Calculated properties

rhombohedral LAO, Mg_Al-Sr_La pair, charge 0, atom: Sr with 12 O at 2.58 to 2.89 Å and 2 Al at 3.24 to 3.25 Å, part of the defect; r2SCAN ΔSCF (remark: such values missed their lab check, which had only other elements); core-level Sr 3d binding-energy shift (relative to Sr on La's site at charge -1) 0.42 eV; initial-state part of the Sr 3d shift (relative to Sr on La's site at charge -1) 0.41 eV; final-state (screening) part of the Sr 3d shift (relative to Sr on La's site at charge -1) 0.01 eV